With LDA, we obtain for Hf0.5Zr0.5O2 (polar orthorhombic, No. 29) doped with Mg and W on 6.25% and 6.25% of the cation sites respectively (stress-free, one quasi-random Hf14Zr14Mg2W2O64 cell) (remark: not checked against measurements) a mean optical permittivity of 5.42.
With HSE06, we obtain for (Sr, Ta) co-doped monoclinic Hf0.5Zr0.5O2 (P21/c) with 6.25% Sr and 12.5% Ta on the cation sites (stress-free, one quasi-random Hf13Zr13Ta4Sr2O64 cell) (remark: not checked against measurements) a mean optical permittivity of 4.41.
Calculations on HfO2 (polar orthorhombic, No. 29) doped with La and V on 3.12% and 3.12% of the cation sites respectively (stress-free, one quasi-random Hf30LaVO64 cell) with LDA (remark: not checked against measurements) yield a mean optical permittivity of 5.34.
Calculations on polar orthorhombic (Pca21) ZrO2 with Pr on 12.5% of the cation sites and compensating vacancies on 3.12% of the O sites (stress-free, one quasi-random Zr28Pr4O62 cell) with HSE06 (remark: not checked against measurements; the polar phase is strongly distorted) yield a mean optical permittivity of 4.57.